Calculations on TaMo₂S₅Se in No. 156 with DFT-PBEsol (remark: doubtful: it includes the strain energy of another functional's geometry) yield a formation enthalpy of -1.03 eV per atom.
With DFT (r2SCAN), we obtain for ordered AuAlSTe₀.₅Se₀.₅ in No. 1 a formation enthalpy of -0.65 eV per atom.